Hf3S4Se2, Br substituting for S (site 3 of 4) in a sheet, 1 in 12 by HSE03 (remark: doubtful) → E_vac − E_F 4.78 eV
NiAs-type vanadium monophosphide (10-10) surface, 8.0 Å film by DFT-PBE → E_vac − E_F 4.75 eV
Ru2Ir, (0001) film, about 13 Å thick ({111} on the underlying cubic axes), with Fe for the outermost Ru by PW91 → E_vac − E_F 4.63 eV
orthorhombic IrNiSi2 (110) surface in Pmm2, 6.7 Å film by DFT-PBEsol → E_vac − E_F 4.91 eV
cubic NiCuAl (110) surface in F-43m, 9.9 Å film by DFT (LDA) → E_vac − E_F 4.56 eV
half-Heusler yttrium platinum antimonide (110) surface, 13.8 Å film by LAK → E_vac − E_F 3.61 eV
rhombohedral ReSSe in R3m, 2D slab, 3 layers by PBE+D3(BJ) (remark: doubtful) → E_vac − E_F 4.18 eV
WGeSn in C2/m, (100) surface, 17.3 Å film by DFT-PBE → E_vac − E_F 4.42 eV
tetragonal YBa2Cu3O6 (101) surface in P4/mmm, 7.4 Å film by PW91 → E_vac − E_F 4.16 eV
monoclinic TiPtSTe3 in Pm, 2D slab, 2 layers by PBE+D3(BJ) (remark: doubtful) → E_vac − E_F 4.40 eV
AgRu in P-6m2, (11-20) surface, 6.7 Å film by DFT-PBEsol → E_vac − E_F 4.48 eV
Mn2NiO3 in P-3m1, (10-10) surface, 5.3 Å film by DFT-PBEsol → E_vac − E_F 4.58 eV